We ran DFT (r2SCAN) on ZnAuCa in No. 44 and found that its Fermi-level density of states g(EF) in the presence of SOC is 0.49 per eV per atom.